First-principles data

InAl$_4$P$_5$ (space group No. 160) by hybrid DFT (HSE06) -> heat of formation -0.6 eV per atom